Compound  Space group  Case  Theory  Remark  Result  measured
HfTiSi2O8  Cmmm, orthorhombic  neutral interstitial fluorine atom (F_i), 24-atom cell, from the pure elements  PBE  -  formation energy E_f 1.33 eV  -
tetragonal barium tetrafluorostannate  -  -  r2SCAN+D3(BJ)  -  cell parameter a 4.321 Å  a = 4.356 Å (powder, X-ray diffraction)
inverse Heusler Mn2CoSi  -  neutral vacant cobalt site (Va_Co), 32-atom cell  PBEsol  doubtful  density of states within about 0.4 eV of the Fermi energy 0.655 states/eV per atom; total magnetic moment per cell 20.87 μ_B; largest local magnetic moment (spin contribution) 2.721 μ_B  -
CoNiAl2  Pmma, orthorhombic  -  PBEsol  -  cell parameter a 4.046 Å; unit cell dimension b 2.806 Å; c lattice constant 8.109 Å; density 6.191 g/cm^3; mean NN distance 2.452 Å; shortest nearest-neighbor distance 2.447 Å  -
Si3C2Ge  P21  neutral Ge vacancy, 24-atom cell  PBE  -  density of states within about 0.4 eV of the Fermi energy 0.155 states/eV per atom  -
NbSnS4  P2/m  sheet, 1 layer  PBE+D3(BJ)  -  work function Φ 5.65 eV  -
Sr4Ca4SnGe3  Pm, monoclinic  -  PET-OMat-S (machine-learned potential)  -  aggregate shear-wave velocity VS 2.310 km s⁻¹; elastic Debye temperature θD 239.8 K  -
Mn3Al  Fm-3m, cubic  -  PBE  not the ground state  mean atomic volume 11.7 Å3/atom  -
TiO2(B)  C2/m  (100) surface, 11.8 Å film  SevenNet-0+D3(BJ) (machine-learned potential)  -  surface energy σ 0.96 J m⁻²  TiO2 (rutile, P42/mnm): mean surface energy = 2.2 J/m² (calorimetry)
LaPtGe  I41md, tetragonal  -  PBE  -  formation enthalpy -1.10 eV/atom  -
Hf3ZrC4  Pm-3m, cubic  -  SevenNet-l3i5 (machine-learned potential)  -  modulus of rigidity (Hill average) 167.3 GPa; Hill-averaged Young's modulus 406.2 GPa; alloy formation enthalpy from the Fm-3m parent compounds HfC and ZrC 5.692 meV atom⁻¹  -
Lu  P63/mmc  (0001) surface, 5.5 Å film  PET-OMat-S (machine-learned potential)  -  surface energy σ 0.88 J m⁻²  -
GaAlN2  Pmn21, orthorhombic  (100)-oriented surface, 9.5 Å film  PET-OMAD-S (machine-learned potential)  -  surface energy σ 2.08 J m⁻²  -
TiNbO4  P-421m  -  LDA  -  mean atomic volume 10.7 Å3/atom  -
SnSiGe2  Pmm2, orthorhombic  -  HSEsol  -  computed HOMO-LUMO gap 0.000 eV  -
Ge7C  P3m1, trigonal  (11-20)-oriented surface, 3.8 Å film  PBEsol  -  surface energy σ 0.57 J m⁻²  -